When Ag3Gd3GeSi2 in P-62m is calculated with r²SCAN, the states at the Fermi level per eV per atom of its element (Gd 5d) is 0.15, the states at the Fermi level per eV per atom of its element (Gd 4f) is 0.008, the states at the Fermi level per eV per atom of its element (Ag 4d) is 0.019, the states at the Fermi level per eV per atom of its element (Ge 4s) is 0.002, the states at the Fermi level per eV per atom of its element (Ge 4p) is 0.19 and the states at the Fermi level per eV per atom of its element (Si 3p) is 0.054.